DFT results

r²SCAN+rVV10 predicts that a random alloy of W0.881Mo0.119S2 (P63/mmc) has a mean nearest neighbour distances (W–S) of 2.41 Å and a mean nearest neighbour distances (Mo–S) of 2.41 Å.